Relaxed structures from a DFT study of these cases:
- N on O's site with added H near the interface of amorphous Al2O3 on amorphous InGaZnO4
- N on O's site near the interface of amorphous Al2O3 on amorphous InGaZnO4

They can include metastable forms and reference structures, such as a clean host or a free molecule. Learned potentials proposed many of the starting structures, and made any amorphous part.

A periodic cell (Al52Ga20HIn20NO157Zn20, charge +4, net moment 2 μB), relaxed in r2SCAN:
271
Lattice="11 0 0 0 11 0 0 0 25.6374" pbc="T T T"
O 7.814 9.598 0.147
O 0.371 10.057 0.074
Ga 8.42 3.636 0.182
In 2.396 3.783 0.248
Zn 3.615 0.843 0.752
N 4.571 6.011 0.817
In 3.88 8.298 0.807
O 1.75 8.024 1.025
Zn 7.348 0.293 1.053
In 9.591 9.136 1.067
O 5.856 3.296 1.24
O 8.254 5.251 1.219
Ga 6.398 5.1 1.299
In 0.457 6.4 1.339
O 3.631 5.458 1.415
O 9.166 2.689 1.574
Zn 0.036 2.976 1.64
O 3.38 10.165 1.629
O 0.45 1.034 1.651
O 3.058 2.436 1.694
Zn 1.5 10.003 1.764
O 5.809 0.377 2.249
O 0.884 4.55 2.227
O 8.838 10.662 2.44
O 9.815 7.525 2.487
Ga 5.87 2.153 2.639
O 4.551 7.975 2.811
Ga 10.421 0.424 3.067
O 6.359 5.722 3.063
Zn 8.578 5.952 3.103
O 0.436 9.818 3.423
Ga 2.916 2.149 3.501
Zn 8.91 2.965 3.492
O 1.198 6.817 3.491
In 4.447 10.085 3.518
O 7.265 2.079 3.818
O 4.675 2.744 3.933
Ga 1.364 4.949 4.008
Zn 3.087 7.217 3.952
Ga 10.869 8.049 3.957
O 2.961 0.451 4.148
Zn 5.037 4.798 4.188
O 9.407 4.61 4.279
In 6.174 7.512 4.337
In 7.664 0.069 4.439
O 10.096 1.571 4.41
O 1.676 3.087 4.397
O 3.22 5.315 4.52
O 6.225 9.564 4.458
O 8.077 6.988 4.983
O 3.131 8.848 4.984
Zn 1.709 10.176 4.972
Ga 5.708 2.444 5.606
Zn 0.091 2.863 5.633
O 6.24 4.221 5.607
O 10.792 8.124 5.73
O 9.004 10.199 5.754
O 0.837 4.953 5.853
In 8.331 5.038 5.995
O 6.661 0.985 6.077
O 5.155 6.826 6.051
In 2.742 4.083 6.382
O 4.087 2.348 6.562
In 8.806 8.287 6.686
O 1.032 10.704 6.716
Zn 0.339 6.542 6.767
In 3.941 8.268 6.886
In 9.983 0.467 7.084
Zn 2.743 0.908 7.062
O 1.457 2.545 7.148
O 9.707 2.585 7.081
O 4.201 10.364 7.3
Zn 5.675 5.394 7.396
O 9.467 6.304 7.389
O 1.875 7.608 7.551
O 7.473 4.476 7.818
O 7.042 8.799 7.774
Ga 0.941 9.205 7.832
In 6.377 10.826 7.773
O 3.982 4.53 8.008
O 10.209 8.93 8.42
O 8.369 0.384 8.456
In 8.023 2.577 8.533
Ga 4.332 2.717 8.528
O 6.003 1.911 8.626
In 0.229 3.075 8.77
Zn 8.578 5.544 9.036
O 4.218 8.277 9.019
O 3.276 1.156 9.056
O 10.875 0.992 9.223
Ga 3.863 10.172 9.201
O 5.926 6.076 9.283
O 1.972 9.706 9.336
Zn 2.279 7.534 9.56
In 6.314 8.122 9.628
O 9.468 3.849 9.652
O 5.623 10.411 9.9
Zn 1.58 0.508 9.956
O 1.654 3.879 10.018
Ga 10.009 7.932 10.02
O 8.325 7.097 10.193
Ga 4.673 5.25 10.318
O 0.478 6.899 10.339
In 9.305 0.207 10.428
O 4.487 3.381 10.376
Zn 5.958 1.42 10.56
O 7.888 1.775 10.647
O 3.171 6.336 10.773
Ga 2.832 2.959 11.183
O 9.757 9.347 11.221
O 2.086 1.34 11.587
In 1.186 5.301 11.61
In 9.149 3.049 11.677
O 3.393 9.284 11.793
Zn 7.485 6.323 11.927
O 5.897 8.407 11.94
O 5.397 5.869 12.018
Ga 4.203 7.453 11.966
Zn 5.044 10.287 12.219
O 5.131 1.203 12.263
O 10.995 3.56 12.318
O 10.032 0.979 12.359
O 8.112 4.628 12.469
O 2.765 4.117 12.588
Ga 0.817 1.207 12.874
Ga 9.781 8.878 13.002
O 8.289 7.722 13.219
Ga 2.259 9.077 13.245
Zn 4.33 4.801 13.368
O 0.518 8.218 13.372
O 3.19 7.31 13.488
Ga 5.902 1.978 13.694
O 0.57 5.529 13.657
Ga 6.662 8.407 13.739
O 7.77 2.147 13.752
O 1.433 10.697 13.787
O 5.842 3.789 14.039
O 6.261 10.16 14.035
Al 0.009 3.91 14.105
Al 7.699 4.026 14.07
O 0.545 2.168 14.412
O 9.481 9.978 14.451
Al 0.637 6.939 14.609
In 9.336 1.101 14.727
O 9.362 3.751 14.878
O 7.407 5.516 15.079
O 2.975 9.178 15.124
O 5.665 7.543 15.182
O 4.034 5.606 15.312
Al 3.583 7.447 15.271
O 5.319 1.402 15.402
O 10.178 7.22 15.539
Al 1.756 10.387 15.523
Al 6.221 10.898 15.63
O 2.972 3.247 15.796
Al 5.739 5.594 15.783
O 1.916 6.709 15.789
Al 9.734 8.963 15.885
O 0.612 4.139 15.96
Al 2.37 4.918 16.002
Al 8.646 6.438 15.977
Al 1.29 2.382 16.117
O 7.865 0.283 16.214
O 2.117 0.852 16.348
O 8.133 8.195 16.257
Al 4.52 2.667 16.425
O 0.317 9.656 16.379
O 10.432 1.829 16.664
Al 9.751 3.555 16.697
O 5.65 4.037 16.803
Al 6.462 8.149 16.835
O 5.521 9.724 16.753
O 8.925 5.152 17.201
O 3.897 7.626 17.219
O 8.042 2.838 17.279
O 6.566 6.333 17.367
Al 7.212 4.352 17.598
Al 7.923 1.168 17.739
Al 4.105 9.295 17.682
O 2.312 5.118 17.783
O 4.173 1.823 17.946
O 2.618 10.059 17.851
O 1.481 2.489 18.098
Al 2.548 6.817 18.078
Al 0.845 9.534 18.092
Al 2.535 0.929 18.19
O 1.178 7.822 18.474
O 6.461 0.597 18.597
O 10.319 3.55 18.557
O 6.811 8.493 18.612
Al 10.812 1.746 18.663
O 10.128 9.092 18.731
Al 1.162 4.183 18.776
O 0.777 0.15 18.911
O 9.208 0.81 18.911
Al 7.219 6.783 19.062
O 7.378 4.734 19.343
Al 9.405 4.957 19.344
O 8.947 6.729 19.265
Al 10.604 7.417 19.342
Al 5.003 1.469 19.483
O 0.199 5.623 19.529
O 4.656 9.314 19.489
Al 6.405 10.049 19.495
O 3.4 6.631 19.684
Al 9.404 10.279 19.778
O 3.329 0.722 19.988
O 2.126 4.044 20.308
Al 4.661 7.66 20.296
O 5.998 6.535 20.355
O 0.45 1.9 20.519
O 5.826 2.811 20.455
O 7.851 9.858 20.545
Al 0.947 0.168 20.774
Al 6.104 4.685 20.759
O 5.652 0.246 20.895
Al 2.933 5.468 20.929
O 1.998 9.624 20.904
Al 3.769 10.236 21.015
O 9.56 4.641 21.102
O 10.79 7.57 21.094
O 10.32 10.474 21.24
Al 1.414 2.941 21.498
Al 0.032 5.729 21.61
O 4.396 4.74 21.682
Al 1.331 8.171 21.743
O 4.086 8.442 21.749
Al 6.457 1.688 21.757
O 1.84 6.443 21.887
O 8.15 2.208 22.224
O 7.128 4.865 22.277
Al 7.68 9.671 22.252
Al 8.66 3.922 22.379
O 2.814 2.381 22.48
O 0.662 4.099 22.538
O 1.112 0.373 22.6
Al 4.167 3.421 22.871
O 6.419 8.66 22.861
O 3.985 10.791 22.903
Al 10.626 10.309 22.997
O 5.605 2.435 23.119
O 7.088 0.149 23.211
O 9.068 9.11 23.22
Al 2.593 0.827 23.335
O 10.274 6.006 23.259
O 0.649 8.809 23.292
Al 4.511 8.298 23.442
Al 8.416 1.369 23.807
Al 6.772 5.758 23.754
O 5.154 6.586 23.801
Al 9.594 7.465 23.86
Al 5.397 10.93 24.004
O 9.273 3.771 24.097
Al 0.014 4.422 24.143
O 9.976 0.617 24.153
H 4.492 5.988 24.186
O 7.846 7.036 24.372
O 3.006 8.267 24.459
O 4.071 3.746 24.615
Al 7.05 8.626 24.57
O 5.343 9.257 24.885
O 2.193 0.849 25.004
Al 5.731 2.806 25.034
O 6.669 4.481 24.951
Al 1.22 8.522 24.966
O 5.12 1.093 25.242
O 7.54 1.958 25.227
O 0.491 2.837 25.245
O 1.109 5.336 25.239
Al 0.436 0.953 25.407
O 10.48 7.677 25.39

A periodic cell (Al52Ga20HIn20NO157Zn20, charge +4, net moment 2 μB), relaxed in r2SCAN:
271
Lattice="11 0 0 0 11 0 0 0 25.6374" pbc="T T T"
In 2.309 3.798 0.13
O 0.27 10.068 0.09
Ga 8.483 3.671 0.165
O 7.51 9.21 0.16
Zn 3.708 0.636 0.586
N 4.475 5.91 0.847
Zn 6.59 10.723 0.796
In 3.725 8.169 0.857
In 9.407 9.085 1.029
O 1.593 8.036 1.103
O 5.745 3.177 1.245
Ga 6.332 5.033 1.238
O 8.197 5.248 1.191
O 3.548 5.301 1.417
In 0.374 6.368 1.367
O 9.194 2.73 1.579
H 4.085 2.848 1.597
O 3.324 10.101 1.644
O 0.508 1.01 1.698
O 3.21 2.382 1.66
Zn 0.054 2.938 1.66
Zn 1.431 9.989 1.766
O 0.951 4.508 2.178
O 5.639 0.315 2.288
O 9.771 7.459 2.479
O 8.864 10.51 2.496
Ga 6.044 2.049 2.644
O 4.476 7.875 2.831
O 6.329 5.628 3.03
Ga 10.419 0.341 3.068
Zn 8.536 5.876 3.087
Zn 8.993 2.889 3.508
O 1.167 6.743 3.517
O 0.446 9.757 3.467
Ga 2.987 2.044 3.58
In 4.378 9.971 3.558
O 7.386 1.936 3.807
O 4.749 2.642 3.893
Ga 10.835 7.997 3.939
Ga 1.38 4.877 3.979
Zn 3.047 7.136 4.009
O 2.95 0.368 4.213
Zn 5.056 4.701 4.193
O 1.685 3.01 4.325
O 9.42 4.567 4.262
In 6.148 7.403 4.327
O 10.151 1.49 4.432
O 6.216 9.449 4.38
In 7.681 10.916 4.407
O 3.236 5.225 4.519
O 8.052 6.906 4.993
O 3.109 8.774 5.025
Zn 1.663 10.084 5.01
Ga 5.706 2.359 5.632
Zn 0.126 2.799 5.628
O 6.276 4.118 5.593
O 10.78 8.066 5.718
O 0.849 4.886 5.828
O 8.996 10.134 5.785
O 6.6 0.847 6.008
In 8.363 4.966 5.998
O 5.135 6.757 6.062
In 2.75 4.06 6.394
O 4.069 2.307 6.538
Zn 0.357 6.493 6.739
In 8.809 8.219 6.697
O 1.022 10.666 6.741
In 3.951 8.219 6.917
In 9.977 0.444 7.066
Zn 2.746 0.855 7.063
O 1.465 2.511 7.142
O 9.703 2.572 7.068
O 4.193 10.316 7.313
Zn 5.695 5.36 7.412
O 9.494 6.244 7.387
O 1.871 7.572 7.563
O 7.478 4.46 7.824
O 7.041 8.749 7.775
In 6.384 10.781 7.769
Ga 0.936 9.17 7.86
O 3.998 4.491 7.997
O 8.369 0.37 8.445
O 10.202 8.89 8.428
In 8.032 2.563 8.544
Ga 4.333 2.688 8.529
O 6.009 1.889 8.583
In 0.237 3.054 8.768
Zn 8.596 5.523 9.044
O 4.226 8.247 9.045
O 3.285 1.133 9.052
O 10.882 0.973 9.208
Ga 3.867 10.141 9.221
O 5.934 6.054 9.292
O 1.972 9.682 9.352
Zn 2.281 7.502 9.57
In 6.329 8.099 9.643
O 9.48 3.826 9.66
O 5.64 10.397 9.883
Zn 1.586 0.494 9.957
O 1.663 3.873 10.009
Ga 10.012 7.918 10.039
O 8.334 7.077 10.2
Ga 4.697 5.237 10.35
O 0.484 6.886 10.347
In 9.31 0.2 10.415
O 4.503 3.367 10.373
Zn 5.963 1.391 10.538
O 7.885 1.769 10.637
O 3.187 6.321 10.784
Ga 2.846 2.964 11.183
O 9.75 9.344 11.22
O 2.092 1.351 11.575
In 1.189 5.289 11.608
In 9.147 3.031 11.696
O 3.411 9.304 11.771
O 5.416 5.879 12.032
Zn 7.507 6.337 11.951
Ga 4.217 7.463 11.962
O 5.912 8.42 11.95
Zn 5.051 10.295 12.249
O 10.037 0.979 12.327
O 5.152 1.206 12.255
O 0.014 3.534 12.326
O 8.146 4.644 12.476
O 2.779 4.125 12.589
Ga 0.81 1.25 12.857
Ga 9.791 8.913 13.012
O 8.303 7.749 13.23
Ga 2.269 9.106 13.226
Zn 4.339 4.814 13.391
O 0.528 8.25 13.358
O 3.204 7.34 13.477
O 0.523 5.557 13.624
Ga 5.932 1.989 13.678
O 7.804 2.168 13.738
Ga 6.679 8.436 13.752
O 1.448 10.735 13.757
O 5.864 3.796 14.017
O 6.272 10.19 14.046
Al 0.007 3.931 14.109
Al 7.707 4.056 14.077
O 0.525 2.174 14.421
O 9.499 10.011 14.464
Al 0.637 6.963 14.584
In 9.355 1.129 14.753
O 9.365 3.782 14.892
O 7.415 5.558 15.079
O 2.995 9.221 15.091
O 5.684 7.592 15.196
O 4.06 5.652 15.307
Al 3.586 7.493 15.267
O 5.338 1.442 15.395
O 10.197 7.256 15.543
Al 1.787 10.438 15.49
Al 6.227 10.935 15.642
O 1.927 6.737 15.742
O 2.995 3.293 15.781
Al 5.755 5.674 15.805
O 0.636 4.177 15.935
Al 9.77 9.001 15.904
Al 2.392 4.965 15.994
Al 8.657 6.483 15.976
Al 1.311 2.424 16.113
O 7.872 0.328 16.22
O 2.146 0.894 16.334
O 8.157 8.242 16.262
Al 4.546 2.717 16.414
O 0.362 9.703 16.357
O 10.446 1.873 16.676
Al 9.755 3.591 16.703
O 5.668 4.096 16.795
O 5.529 9.767 16.77
Al 6.491 8.211 16.851
O 8.934 5.193 17.203
O 3.903 7.672 17.223
O 8.05 2.88 17.297
O 6.579 6.397 17.376
Al 7.22 4.397 17.605
Al 4.146 9.322 17.743
Al 7.931 1.206 17.751
O 2.335 5.173 17.772
O 4.208 1.884 17.942
O 2.672 10.117 17.861
O 1.507 2.546 18.074
Al 2.586 6.858 18.115
Al 0.894 9.597 18.069
Al 2.572 0.985 18.176
O 10.343 3.61 18.548
O 1.218 7.885 18.456
O 6.476 0.628 18.607
Al 10.83 1.797 18.65
O 6.818 8.559 18.627
O 10.153 9.159 18.674
Al 1.186 4.232 18.763
O 0.813 0.212 18.88
O 9.227 0.853 18.906
Al 7.23 6.846 19.078
O 8.969 6.807 19.217
O 7.385 4.808 19.34
Al 9.425 5.037 19.299
Al 10.629 7.492 19.295
Al 5.03 1.528 19.493
O 0.228 5.696 19.491
O 4.673 9.336 19.583
Al 6.433 10.104 19.558
O 3.443 6.662 19.704
Al 9.423 10.315 19.763
O 3.347 0.788 19.977
O 2.146 4.098 20.298
O 6.03 6.599 20.398
Al 4.667 7.691 20.398
O 0.467 1.967 20.481
O 5.845 2.874 20.456
O 7.892 9.886 20.575
Al 0.98 0.236 20.737
Al 6.114 4.727 20.761
O 5.681 0.318 20.896
Al 2.948 5.508 20.949
O 2.029 9.684 20.879
O 10.825 7.669 21.038
Al 3.768 10.315 21.019
O 9.568 4.788 21.067
O 10.364 10.541 21.199
Al 1.417 2.996 21.485
Al 0.057 5.835 21.532
O 4.404 4.816 21.744
Al 1.351 8.248 21.735
Al 6.54 1.751 21.77
O 1.843 6.507 21.86
O 4.036 8.39 21.871
O 8.244 2.359 22.148
Al 8.684 4.054 22.34
O 7.106 4.888 22.271
Al 7.801 9.839 22.317
O 2.814 2.458 22.473
O 0.66 4.169 22.502
O 1.135 0.469 22.553
O 3.964 10.861 22.827
Al 4.182 3.46 22.902
O 6.362 9.148 22.982
Al 10.672 10.385 22.964
O 7.216 0.382 23.085
O 5.633 2.502 23.1
O 10.351 6.15 23.183
O 9.18 9.215 23.184
Al 2.609 0.892 23.31
O 0.709 8.914 23.282
Al 4.192 8.092 23.585
Al 8.507 1.525 23.741
Al 6.7 5.736 23.751
Al 9.543 7.547 23.786
Al 5.498 10.678 23.754
Al 10.979 4.625 24.044
O 5.41 6.887 24.019
O 10.025 0.702 24.12
O 9.299 3.937 24.071
O 7.879 7.017 24.137
Al 6.636 8.265 24.528
O 2.76 8.017 24.552
O 4.041 3.519 24.679
O 5.028 9.197 24.924
O 2.215 0.812 24.993
Al 5.815 2.711 24.967
O 6.561 4.502 24.98
Al 1.061 8.506 25
O 7.594 2.145 25.101
O 5.351 0.842 25.159
O 1.036 5.384 25.237
O 0.505 2.803 25.277
Al 0.436 0.935 25.42
O 10.38 7.691 25.361

A periodic cell (Al52Ga20HIn20NO157Zn20, charge +4, net moment 2 μB), relaxed in r2SCAN:
271
Lattice="11 0 0 0 11 0 0 0 25.6374" pbc="T T T"
In 2.359 3.633 0.211
Ga 8.558 3.556 0.171
O 0.149 9.983 0.26
O 7.352 8.951 0.596
Zn 3.612 0.699 0.733
Zn 6.357 10.599 0.75
O 1.623 7.82 0.839
N 4.437 5.817 0.879
In 3.689 7.951 0.971
Ga 6.416 5.019 1.246
O 8.284 5.157 1.168
In 9.334 8.985 1.229
O 5.939 3.19 1.274
In 0.341 6.247 1.358
O 3.571 5.167 1.491
O 9.232 2.582 1.557
O 3.362 9.946 1.578
O 3.058 2.279 1.663
Zn 0.105 2.812 1.688
O 0.499 0.89 1.767
Zn 1.489 10.032 1.817
O 0.859 4.439 2.246
O 5.553 0.266 2.306
O 9.812 7.338 2.532
Ga 5.928 2.014 2.638
O 8.865 10.439 2.632
O 4.479 7.808 2.906
O 6.381 5.635 3.018
Zn 8.544 5.787 3.126
Ga 10.426 0.257 3.162
Ga 2.934 2.032 3.482
Zn 8.943 2.8 3.478
O 1.255 6.723 3.46
O 0.479 9.657 3.463
In 4.36 9.93 3.581
O 7.319 1.88 3.774
O 4.701 2.617 3.915
Ga 1.404 4.848 3.989
Ga 10.904 7.905 3.973
O 2.881 0.323 4.094
Zn 5.079 4.653 4.143
Zn 3.091 7.087 4.165
O 9.391 4.458 4.284
O 1.712 2.992 4.392
In 6.178 7.379 4.374
O 6.191 9.424 4.428
In 7.65 10.895 4.445
O 10.142 1.454 4.477
O 3.264 5.181 4.527
O 8.071 6.857 5.025
Zn 1.667 10.084 5.034
O 3.109 8.773 5.071
Ga 5.683 2.338 5.625
Zn 0.1 2.82 5.629
O 6.27 4.098 5.582
O 10.797 8.02 5.738
O 0.855 4.899 5.825
O 8.999 10.109 5.801
O 6.61 0.853 6.041
In 8.372 4.905 6.03
O 5.11 6.754 6.075
In 2.75 3.999 6.372
O 4.065 2.261 6.564
In 8.817 8.195 6.715
Zn 0.367 6.467 6.805
O 1.01 10.661 6.751
In 3.967 8.226 6.966
In 9.963 0.459 7.056
Zn 2.721 0.848 7.113
O 9.675 2.595 7.07
O 1.436 2.499 7.16
Zn 5.674 5.347 7.412
O 9.496 6.213 7.412
O 4.185 10.317 7.351
O 1.876 7.575 7.587
O 7.448 4.453 7.843
O 7.032 8.738 7.776
In 6.378 10.777 7.791
Ga 0.929 9.168 7.876
O 3.983 4.473 7.978
O 8.367 0.371 8.45
O 10.194 8.877 8.433
Ga 4.331 2.688 8.541
O 6.001 1.884 8.605
In 8.018 2.559 8.558
In 0.222 3.064 8.782
O 3.283 1.132 9.085
Zn 8.568 5.52 9.064
O 4.223 8.255 9.088
O 10.873 0.981 9.212
O 5.918 6.062 9.291
Ga 3.861 10.145 9.271
O 1.957 9.688 9.368
Zn 2.271 7.509 9.589
O 9.463 3.828 9.671
In 6.334 8.103 9.656
O 5.652 10.394 9.898
Zn 1.572 0.502 9.971
O 1.659 3.885 10.008
Ga 10.001 7.922 10.053
O 8.322 7.083 10.211
O 0.472 6.889 10.343
In 9.307 0.207 10.421
O 4.497 3.384 10.38
Ga 4.697 5.249 10.368
Zn 5.961 1.386 10.546
O 7.881 1.766 10.648
O 3.182 6.33 10.797
Ga 2.843 2.981 11.189
O 9.735 9.353 11.226
O 2.087 1.369 11.578
In 1.178 5.296 11.597
In 9.129 3.038 11.71
O 3.418 9.336 11.758
O 5.412 5.895 12.043
Zn 7.505 6.365 11.973
Ga 4.221 7.483 11.959
O 5.918 8.431 11.965
O 10.03 0.981 12.343
O 5.141 1.221 12.254
O 0.008 3.53 12.316
Zn 5.056 10.309 12.273
O 8.135 4.664 12.472
O 2.767 4.144 12.595
Ga 0.805 1.279 12.858
Ga 9.792 8.949 13.025
O 8.306 7.779 13.246
Ga 2.277 9.137 13.221
O 0.535 8.285 13.331
Zn 4.32 4.843 13.409
O 3.217 7.381 13.474
O 0.46 5.589 13.582
Ga 5.937 2.012 13.66
O 7.806 2.199 13.716
Ga 6.679 8.456 13.767
O 1.456 10.765 13.755
O 5.853 3.816 14.026
Al 10.996 3.96 14.094
Al 7.701 4.086 14.078
O 6.257 10.207 14.056
O 0.525 2.212 14.416
Al 0.62 6.989 14.545
O 9.51 10.04 14.484
In 9.354 1.161 14.744
O 9.36 3.807 14.883
O 7.418 5.596 15.069
O 3.009 9.256 15.091
O 5.697 7.623 15.221
O 4.066 5.695 15.317
Al 3.561 7.52 15.276
O 5.33 1.469 15.367
O 10.193 7.3 15.517
Al 1.801 10.471 15.485
Al 6.205 10.961 15.648
O 1.911 6.758 15.68
O 2.986 3.359 15.759
Al 5.762 5.721 15.807
O 0.626 4.224 15.931
Al 9.788 9.031 15.928
Al 2.379 5.027 16.017
Al 8.662 6.527 15.964
Al 1.313 2.475 16.093
O 7.859 0.369 16.195
O 2.146 0.943 16.307
Al 4.561 2.789 16.343
O 8.166 8.28 16.293
O 0.394 9.719 16.357
O 10.454 1.92 16.668
Al 9.777 3.649 16.697
O 5.689 4.139 16.78
O 5.527 9.794 16.802
Al 6.492 8.23 16.866
O 8.961 5.252 17.19
O 3.896 7.684 17.242
O 8.065 2.932 17.266
O 6.61 6.409 17.384
Al 7.25 4.455 17.583
Al 7.934 1.26 17.712
O 2.337 5.235 17.801
Al 4.143 9.324 17.777
O 4.221 1.959 17.859
O 2.696 10.177 17.852
Al 2.583 1.052 18.124
O 1.513 2.593 18.057
Al 0.93 9.614 18.066
Al 2.677 6.879 18.268
O 1.284 7.916 18.507
O 6.474 0.678 18.564
Al 10.833 1.831 18.615
O 10.351 3.652 18.555
O 6.76 8.551 18.649
O 10.173 9.155 18.634
Al 1.203 4.264 18.788
O 0.8 0.238 18.855
O 9.227 0.891 18.86
Al 7.242 6.854 19.097
O 7.453 4.809 19.332
Al 9.428 5.062 19.349
O 8.99 6.851 19.301
Al 5.048 1.616 19.384
Al 10.683 7.529 19.351
O 0.235 5.709 19.543
Al 6.391 10.13 19.51
O 4.632 9.377 19.635
Al 9.412 10.337 19.679
O 3.543 6.702 19.821
O 3.359 0.95 19.882
O 2.191 4.098 20.314
O 5.894 2.913 20.399
O 6.032 6.522 20.384
O 0.45 1.982 20.461
O 7.878 9.978 20.464
Al 4.805 7.79 20.65
Al 0.902 0.244 20.718
Al 6.158 4.734 20.748
O 5.632 0.386 20.814
O 2.06 9.816 20.877
Al 3.75 10.522 20.88
Al 3.018 5.497 21.011
O 9.546 4.82 21.125
O 0.018 7.726 21.07
O 10.32 10.508 21.137
Al 1.413 2.991 21.47
Al 0.1 5.859 21.542
Al 6.592 1.741 21.612
O 4.449 4.725 21.813
Al 1.653 8.208 21.772
O 1.836 6.365 21.942
O 3.602 8.175 21.95
O 6.015 8.697 21.987
Al 7.546 9.595 22.13
O 8.224 2.335 22.16
O 7.072 4.854 22.325
Al 8.682 4.046 22.398
O 2.761 2.372 22.495
O 0.618 4.104 22.504
O 1 0.454 22.553
O 3.933 10.839 22.773
O 7.192 0.209 22.947
Al 4.176 3.322 22.888
Al 10.583 10.283 22.875
O 5.536 2.149 23.03
O 9.004 9.099 23.055
O 10.391 6.161 23.205
Al 2.487 0.794 23.294
Al 4.608 8.538 23.325
O 0.735 8.885 23.34
Al 5.472 0.304 23.65
Al 8.458 1.366 23.679
Al 6.562 5.79 23.739
Al 9.484 7.504 23.75
Al 0.001 4.635 24.023
O 9.942 0.522 24.136
O 9.334 3.952 24.108
O 7.832 6.999 24.123
O 5.395 7.108 24.199
O 5.719 9.612 24.357
O 4.074 3.447 24.649
O 3.239 8.712 24.611
Al 6.735 8.214 24.784
H 3.075 9.663 24.762
O 2.17 0.481 24.976
O 7.561 2.149 24.974
O 6.458 4.563 24.963
Al 5.79 2.783 25.118
Al 0.814 8.537 25.063
O 5.26 0.976 25.293
O 0.559 2.608 25.315
O 1.069 5.234 25.276
O 10.219 7.68 25.376
Al 0.385 0.801 25.454
